Computed values

* oxygen vacancy in amorphous indium–gallium–zinc oxide (In:Ga:Zn atomic ratio 1:3:6), 31 sampled sites that can trap electrons, Fermi level at the conduction band minimum: HSE06 (relaxed in HSE06) (remark: a learned potential made the glass; not checked against measurements) fraction of sites with stable charge state 0 68 %, fraction of sites with stable charge state +2 32 %
* V_O in amorphous Ga-Zn-O (Ga:Zn = 2:1 at. ratio), 32 sampled sites that can trap electrons, Fermi level at the conduction band minimum: HSE06 (relaxed in HSE06) (remark: a learned potential made the glass; not checked against measurements) fraction of sites with stable charge state 0 94 %, fraction of sites with stable charge state +2 6 %
* oxygen vacancy in low-density amorphous InGaZnO₄ (4.75 g/cm³), 30 sampled sites that can trap electrons, Fermi level at the conduction band minimum: r2SCAN (remark: a learned potential made the glass; not checked against measurements) fraction of sites with stable charge state 0 73 %, fraction of sites with stable charge state +2 27 %
* oxygen vacancy in amorphous indium–gallium–zinc oxide (In:Ga:Zn atomic ratio 1:2:1), 32 sampled sites that can trap electrons, Fermi level at the conduction band minimum: HISS (remark: a learned potential made the glass; not checked against measurements) fraction of sites with stable charge state 0 91 %, fraction of sites with stable charge state +2 9 %
* V_O in amorphous Ga-Zn-O (Ga:Zn = 1:5 at. ratio), 28 sampled sites that can trap electrons, Fermi level at the conduction band minimum: HSE06 (relaxed in HSE06) (remark: a learned potential made the glass; not checked against measurements) fraction of sites with stable charge state 0 89 %, fraction of sites with stable charge state +2 11 %
* an O vacancy in amorphous Ga-Zn oxide (Ga:Zn = 5:1), 32 sampled sites that can trap electrons, Fermi level at the conduction band minimum: HSE06 (relaxed in HSE06) (remark: a learned potential made the glass; not checked against measurements) fraction of sites with stable charge state 0 97 %, fraction of sites with stable charge state +2 3 %
* V_O+2H complex in a-GaZnO (Ga:Zn = 1:1), 8 sampled sites that can trap electrons, Fermi level at the conduction band minimum: DD-PBE0 (remark: a learned potential made the glass; not checked against measurements) fraction of sites with stable charge state 0 100 %
* an O vacancy in amorphous In-Ga-Zn oxide (In:Ga:Zn = 1:3:2), 32 sampled sites that can trap electrons, Fermi level at the conduction band minimum: HISS (remark: a learned potential made the glass; not checked against measurements) fraction of sites with stable charge state 0 91 %, fraction of sites with stable charge state +2 9 %